DFT results

When the (110) facet of NbRh2Al (No. 123) (d_slab = 8.1 Å) is calculated with TM (remark: doubtful: it includes the strain energy of another functional's geometry), the γ_surf is 2.80 J/m^2.
We ran DFT (LDA) on the (110) facet of MgTiZn2 (No. 225) (d_slab = 4.5 Å) (remark: doubtful: it includes the strain energy of another functional's geometry) and found that its γ_surf is 1.29 J/m^2.
We ran DFT (LDA) on the (110) surface of Mg2AuAg (Fm-3m) (9.2 Å film) (remark: doubtful: it includes the strain energy of another functional's geometry) and found that its γ_surf is 1.22 J/m^2.
We ran PET-OMAD-S (machine-learned potential) on the (11-20) surface of Sc2SbS (R3m) (9.3 Å film) and found that its γ_surf is 1.13 J/m^2.
We ran HISS on the (010) surface of Ga3Al2P4Sb (Cm) (5.9 Å film) (remark: doubtful: it includes the strain energy of another functional's geometry) and found that its γ_surf is 0.93 J/m^2.
When the (10-10) facet of AuBi2Sb (No. 166) (d_slab = 6.2 Å) is calculated with DFT-HSE06 (remark: doubtful: it includes the strain energy of another functional's geometry), the γ_surf is 0.33 J/m^2.
We ran vdW-DF3-opt2 on the (100) facet of Zr2AgAl2 (No. 127) (d_slab = 16.6 Å) (remark: doubtful: it includes the strain energy of another functional's geometry) and found that its γ_surf is 1.99 J/m^2.
We ran DFT-PBEsol on the (100) facet of Mg2Cd3S3Se2 (No. 44) (d_slab = 4.2 Å) and found that its γ_surf is 0.40 J/m^2.